Compound  Case  Theory  Remark  Reaction energy ΔE$_r$ with non-interacting reactants and non-interacting products [eV]
SiO2 on Si0.5Ge0.5(001) strained to Si  Si dangling bond (backed by two Si and one Ge, a centre of the Pb family) near the interface, 0.9 Å into the Si0.5Ge0.5 from interface 1, total charge 0, reaction: Si• + HCl → Si-Cl + H  LC-ωPBE  one path at one site in one model; not checked against measurements  0.60